Simulation summary

PbSiGe6 in I-4 by DFT (LDA) (remark: doubtful: it includes the strain energy of another functional's geometry) → energy relative to the composition-weighted average of SiGe3 and PbGe3 in their I-42d forms 20.55 meV atom⁻¹